Calculated properties

PBE+D3(BJ) predicts that MoWP2I2 in P-6m2 has a formation energy per atom of 0.06 eV atom⁻¹.

LDA gives orthorhombic Ta₃ZrGe₄ in #25 (remark: doubtful: it includes the strain energy of another functional's geometry) a formation energy per atom of -0.26 eV atom⁻¹.

SevenNet-0 (machine-learned potential) gives cubic LaTh in #221 a formation energy per atom of 0.14 eV atom⁻¹.

LDA predicts that monoclinic SnBi₂MnO₆ in #8 (remark: doubtful: it includes the strain energy of another functional's geometry) has a formation energy per atom of -1.38 eV atom⁻¹.

r2SCAN+rVV10 gives orthorhombic Pt₃CoHf₂Si₄ in #21 (remark: doubtful: it includes the strain energy of another functional's geometry) a formation energy per atom of -0.78 eV atom⁻¹.

PBEsol gives CuAu-I-type MnPt a formation energy per atom of -0.39 eV atom⁻¹.

LDA predicts that trigonal WSeTe in #164 (ordering with P3̄m1 symmetry, 14% of pairs unlike) (remark: doubtful: it includes the strain energy of another functional's geometry) has a formation energy per atom of -0.32 eV atom⁻¹.

r2SCAN predicts that trigonal MoZrCN in #164 (remark: doubtful: it includes the strain energy of another functional's geometry) has a formation energy per atom of -0.53 eV atom⁻¹.

PET-OMAD-S (machine-learned potential) predicts that orthorhombic InGa₃P₃Sb in #25 has a formation energy per atom of -0.24 eV atom⁻¹.

LDA predicts that trigonal TiSi₂C₃ in #156 (remark: doubtful: it includes the strain energy of another functional's geometry) has a formation energy per atom of 0.34 eV atom⁻¹.

r2SCAN+D3(BJ) gives LiSbS2 in P4/mmm (remark: doubtful: it includes the strain energy of another functional's geometry) a formation energy per atom of -0.81 eV atom⁻¹.

r2SCAN gives TiVSi4 in F222 (remark: doubtful: it includes the strain energy of another functional's geometry) a formation energy per atom of -0.47 eV atom⁻¹.

PW91 gives hexagonal ZrN (zirconium nitride) in #194 (remark: doubtful: it includes the strain energy of another functional's geometry) a formation energy per atom of -1.75 eV atom⁻¹. Measurements on ZrN (Fm-3m) find a formation enthalpy of -87 kcal/mol, or -1.89 eV/atom (298 K).

PET-MAD-S 1.6 (machine-learned potential) predicts that tetragonal IrPd₃La₂Si₄ in #99 has a formation energy per atom of -1.01 eV atom⁻¹.

PBEsol gives tetragonal Sn₃CdO₄ in #99 (remark: doubtful: it includes the strain energy of another functional's geometry) a formation energy per atom of -1.15 eV atom⁻¹.

PBEsol+SOC gives cubic Rh₃Mo in #221 (remark: doubtful: it includes the strain energy of another functional's geometry) a formation energy per atom of -0.20 eV atom⁻¹.

LDA predicts that cubic SnBaSO₆ in #216 has a formation energy per atom of -1.70 eV atom⁻¹.

LDA predicts that orthorhombic barium hydride (remark: doubtful: it includes the strain energy of another functional's geometry) has a formation energy per atom of -0.65 eV atom⁻¹. Experimentally, it has a formation enthalpy of -178.7 kJ/mol (single crystal, 298 K).

LDA gives cubic AlNb₆As in #200 a formation energy per atom of -0.30 eV atom⁻¹.

PBE gives orthorhombic ZrSiCSn in #25 a formation energy per atom of 0.32 eV atom⁻¹.

r2SCAN predicts that cubic MnCsH₃ in #221 has a formation energy per atom of -0.08 eV atom⁻¹.

BLYP predicts that monoclinic ordered W₀.₂₅Mo₀.₇₅O₃ in #6 (remark: doubtful: it includes the strain energy of another functional's geometry) has a formation energy per atom of -2.07 eV atom⁻¹.

PBE gives orthorhombic ordered Sn₀.₅Si₀.₅O₂ in #31 a formation energy per atom of -1.99 eV atom⁻¹.

PBEsol predicts that tetragonal BiMnO₃ (bismuth manganite) in #99 has a formation energy per atom of -1.47 eV atom⁻¹.